Ca2Ni4AlGa3 (C222) / r²SCAN (remark: doubtful: it includes the strain energy of another functional's geometry) / formation energy -0.39 eV atom⁻¹
TiAg4Al (Cmmm) / r²SCAN / formation energy -0.02 eV atom⁻¹
CoPS (P2_1/c) / HSE (remark: doubtful: it includes the strain energy of another functional's geometry) / formation energy -0.61 eV atom⁻¹
Zr4AuIn3 (P4/mmm) / PET-OMAD-S (machine-learned potential) / formation energy -0.43 eV atom⁻¹
Y5ZrSb6 (C2/m) / r²SCAN / formation energy -1.30 eV atom⁻¹
TaPt2 (I4/mmm) / MACE-MPA-0 (machine-learned potential) / formation energy -0.76 eV atom⁻¹
CsAgTeS3 (P2_1/c) / GGA-PBEsol / formation energy -0.45 eV atom⁻¹
LiGaO2 (I-42d) / r²SCAN / formation energy -2.20 eV atom⁻¹
NbNiAs (Pnma) / TM (remark: doubtful: it includes the strain energy of another functional's geometry) / formation energy -0.67 eV atom⁻¹
SrCaPd2CuGe3 (P1) / rev-vdW-DF2 (remark: doubtful: it includes the strain energy of another functional's geometry) / formation energy -0.55 eV atom⁻¹
Sc4BiTe3 (Pmmm) / GGA-PBEsol / formation energy -1.06 eV atom⁻¹
CoSi (C2/m) / BEEF-vdW / formation energy -0.42 eV atom⁻¹; vs experiment: CoSi (FeSi type, P213): formation enthalpy -24 kcal/mol
Hf4TiN5 (I4/m) / PET-OMat-S (machine-learned potential) / formation energy -1.80 eV atom⁻¹
Fe4Pt2Pd3 (C2/m) / GGA-PBEsol / formation energy -0.10 eV atom⁻¹
Fr9BiSb2 (Immm) / GGA-PBEsol / formation energy -0.29 eV atom⁻¹
CdAl4SbAs2PSe (Pm) / r²SCAN / formation energy -0.57 eV atom⁻¹
SnGeSb4Te8 (Pm) / PBEsol+D3 (remark: doubtful: it includes the strain energy of another functional's geometry) / formation energy -0.12 eV atom⁻¹
V9Ir (C2/m) / r2SCAN-L (remark: doubtful: it includes the strain energy of another functional's geometry) / formation energy -0.21 eV atom⁻¹
Ti6Sn2O (Fm-3m) / HSE (remark: doubtful: it includes the strain energy of another functional's geometry) / formation energy -0.81 eV atom⁻¹
ZrGeSeTe3 (Cmc21) / rVV10 / formation energy -0.56 eV atom⁻¹
Na2LaYTe3S (Pm) / r²SCAN / formation energy -1.72 eV atom⁻¹
CaMg5Ag2 (Immm) / r2SCAN+SOC (remark: doubtful: it includes the strain energy of another functional's geometry) / formation energy -0.13 eV atom⁻¹
Sn2S2SeTe (Pm) / PET-MAD-S 1.6 (machine-learned potential) (remark: doubtful: it includes the strain energy of another functional's geometry) / formation energy -0.34 eV atom⁻¹
CaGe3S4 (Pm) / DFT-LDA (remark: doubtful: this method may have relaxed the cell to another structure than the given one) / formation energy -0.85 eV atom⁻¹